- Ta2Mo2CN (space group I-4m2), (100) surface, 8.7 Å slab: PBEsol nearest-neighbor distance averaged over all atoms 2.088 Å, film thickness measured between the outermost atomic centers 6.987 Å, shortest nearest-neighbor distance 2.026 Å
- ScGaAl2N4 (space group P4mm): PBE volume per atom 9.7 Å3/atom
- Mn3Co3AsSbP (space group P-6): MACE-MPA-0 (machine-learned potential) bulk elastic modulus 133 GPa
- Zn4SnGeSi2N8 (space group P1): MACE-MPA-0 (machine-learned potential) G_Hill 88.76 GPa, VRH Young's modulus 226.2 GPa, highest Γ-point phonon frequency of the simulation cell 796.8 1/cm, mixing enthalpy with respect to Pc Zn2GeSiN4 and Pc Zn2SnSiN4 9.540 meV per atom
- Ga4Al2As5Sb (space group Pm), Bi_Sb, substitution level 1/4: PBEsol+D3(BJ) (remark: doubtful: it includes the strain energy of another functional's geometry) substitution energy E_sub 0.61 eV
- GeSi5 (space group I-4m2), (100) surface, 5.9 Å film with H-terminated surfaces: PBE nucleus-to-nucleus film thickness excluding hydrogen atoms 3.905 Å, minimum pair distance r_min (H atoms omitted) 2.358 Å
- Hf2Sn2S3Te5 (space group Pm): revPBE density of states N(E) averaged over approximately EF ± 0.4 eV 0.295 states/eV per atom
- wurtzite ZnSe (space group P6_3mc), (10-10) surface, 13.8 Å slab: PBE+U electron affinity 3.84 eV [lab value: ZnSe (F-43m): electron affinity 3.9 eV]
- PtNiAl3 (space group P3m1), (11-20) surface, 4.1 Å slab: PBEsol computed band gap 0.00 eV
- perovskite KMgF3 (space group Pm-3m): PBE0@PBE computed maximum bandgap in the neighbourhood of the Fermi energy 10.44 eV, computed occupied-unoccupied gap 10.44 eV
- Y3Sc2InP6 (space group P3m1), V_Y^{0} (site 3 of 3), cell size N_atoms = 48: PBEsol density of states N(E) averaged over approximately EF ± 0.4 eV 0.296 states/eV per atom
- Sc6B2TlSn (space group Fm-3m): PBEsol formation energy -0.52 eV atom⁻¹